We ran RPBE on rescaled r2SCAN geometries on N at a vacancy trap site in Rh in Fm$\bar{3}$m, No. 225 (equilibrium vacancies, 1 bar NH$_3$ + 1 bar H$_2$, compound formation excluded) (remark: not checked against measurements) and found that its log10 of the solubility in N atoms per host atom (100 °C) is -43.1, its log10 of the solubility in N atoms per host atom (400 °C) is -23.0 and its log10 of the solubility in N atoms per host atom (800 °C) is -13.4.